First-principles data

Calculations on an In atom (bonded to 5 O; to 6 O without the defect; 2.97 Å from the defect) at an O vacancy (charge +2; the missing O was bonded to 4 In; nearest metals In at 2.0 Å, In at 2.2 Å, In at 2.3 Å, In at 3.0 Å and Ga at 3.2 Å) in amorphous In-Ga oxide (In:Ga = 3:1) with r2SCAN (remark: such values missed their lab check, which had only other elements; a learned potential made the glass) yield an indium-115 quadrupolar coupling C_Q of 324 MHz and an EFG tensor asymmetry of 0.84.
Calculations on a single Ir adatom on Cu(100) under 1.5% of biaxial tension with r2SCAN+rVV10 yield an adatom–Cu bond length (shortest) at the most stable site of 2.39 angstrom, a height above the topmost atom of the clean surface at the most stable adsorption site of 1.46 angstrom, a QTAIM (Bader) charge at the minimum-energy site of -0.52 e and an absolute Hirshfeld spin moment of the adatom at its most stable site of 0.50 μB.
With harmonic transition-state theory on RPBE//rev-vdW-DF2, we obtain for CpTiCl3* + AlH(CH3)2* → CpTiCl2* + AlH(CH3)2Cl* on the Al-terminated Al3Ti(110) surface a log10 of the forward rate coefficient in s⁻¹ per surface site at 200 °C, for unit coverages of the reactants of 1.9, a log10 of the forward rate coefficient in s⁻¹ per surface site at 300 °C, for unit coverages of the reactants of 3.4, a log10 of the forward rate coefficient in s⁻¹ per surface site at 400 °C, for unit coverages of the reactants of 4.6 and a log10 kb (s⁻¹ per site, unit coverages) at 300 °C of 1.4.
With harmonic transition-state theory on r2SCAN+rVV10//rev-vdW-DF2, we obtain for the CHCHCHCCH* → CHCHCH* + CHC* reaction on silicon-terminated MnP-type RhSi(011) (axes b < a < c) (remark: the same calculation in rev-vdW-DF2 missed its lab check on barriers) a log10 of the forward rate constant in s⁻¹ at 200 °C of -1.9, a log10 of the forward rate constant in s⁻¹ at 300 °C of 0.8, a log10 of the forward rate constant in s⁻¹ at 400 °C of 2.7 and a log10 kb (s⁻¹ per site, unit coverages) at 300 °C of 1.0.
Calculations on gaseous PtS (name: platinum monosulfide) with PBE0-D3(BJ)//ωB97X-D3(BJ) (remark: not checked against measurements; includes a large, rough spin-orbit shift) yield a vertical first electron affinity of 2.06 eV, an adiabatic EA of 2.08 eV and an anion vertical detachment energy of 2.14 eV.
Calculations on [ZnI(H2O)5]⁺(aq) (six-coordinate octahedral, total spin 0) with ωB97M-V/SMD//B3LYP-D4 with no outer waters yield an orbital energy of the HOMO of -8.876 eV, a LUMO energy (may be a diffuse state) of 0.388 eV, an implicit solvation energy of -348.8 kJ/mol and a molecular dipole moment referenced to the center of mass of 15.67 D.
Calculations on Y,Ga-codoped polar orthorhombic (Pca2_1) ZrO2 with Y on 3.12% and Ga on 3.12% of the cation sites and compensating vacancies on 1.56% of the O sites (no applied stress, Zr30YGaO63 quasirandom supercell (one configuration), homogeneous reversal via polar-spacer layer interchange) with LDA (remark: the same calculation in r2SCAN+rVV10 missed its lab check; real films switch at far lower fields) yield an intrinsic coercive field from max. dE/dP along the path, forward switching of 9.8 MV/cm and an intrinsic switching field from the maximum slope of the energy path, backward of 7.6 MV/cm.
Calculations on the reaction WOCl4* + Al* → WOCl3* + AlCl* on W(110) with rev-vdW-DF2 (remark: this method puts whole depositions too far uphill) yield a reaction energy with each species adsorbed separately of -1.06 eV.